{"compound": "BiGa2P", "space_group": "#122", "system": "(110) facet, 6.2 Å film", "method": "PBEsol", "remark": "doubtful", "work function Φ [eV]": 4.70}
{"compound": "distrontium cerate (Sr2CeO4)", "space_group": "#55", "system": "(100) facet, 6.1 Å film", "method": "r2SCAN", "conduction band minimum below the vacuum level [eV]": 2.56}
{"compound": "C3Hf4N", "space_group": "#123", "system": "(110) facet, 4.6 Å film", "method": "HSE06", "computed bandgap energy [eV]": 0.00}
{"compound": "Zr2BiAs", "space_group": "P63/mmc", "method": "HSEsol", "N(E) within ~0.4 eV of EF [states/eV per atom]": 0.241}
{"compound": "α-La2O6W", "system": "(010) facet, 8.8 Å film", "method": "r2SCAN", "conduction band minimum below the vacuum level [eV]": 3.09}
{"compound": "BaGa3Pt", "space_group": "#107", "system": "Va_Pt^× center, 25-atom cell, from the pure elements", "method": "PBEsol", "E_form [eV]": 2.26}
{"compound": "Rb2AgNbSe4", "space_group": "Fddd", "system": "(100) surface, 4.5 Å film", "method": "SCAN+rVV10", "remark": "doubtful: it includes the strain energy of another functional's geometry", "E_surf [J/m²]": 1.00}
{"compound": "CaGaIn6", "space_group": "#123", "system": "Ca_Ga^× center, 32-atom cell", "method": "r2SCAN", "N(E) within ~0.4 eV of EF [states/eV per atom]": 0.426}
{"compound": "Na2HgSnSe4", "space_group": "I-4", "system": "(100) surface, 13.5 Å film", "method": "PET-OMAD-S (machine-learned potential)", "E_surf [J/m²]": 0.18}
{"compound": "Rb2CaZn2Se4", "space_group": "C2/m", "system": "(010) surface, 4.1 Å film", "method": "r2SCAN+rVV10", "ionization potential (IP) [eV]": 4.59}
{"compound": "HgPbSn2Te4", "space_group": "#10", "system": "In_Sn center (site 2 of 2), 25% In", "method": "r2SCAN", "a [angstrom]": 7.718, "unit-cell parameter b [angstrom]": 4.457, "c-axis lattice parameter [angstrom]": 7.804, "doped-site bond distance d_avg, averaged over the 6 nearest neighbours [angstrom]": 3.091, "atomic volume change ΔΩ/Ω0 [%]": -1.042}
{"compound": "MgScY2", "space_group": "#99", "method": "PBEsol", "N(E) within ~0.2 eV of EF [states/eV per atom]": 1.460, "avg. Fermi velocity vF [10⁵ m/s]": 2.120}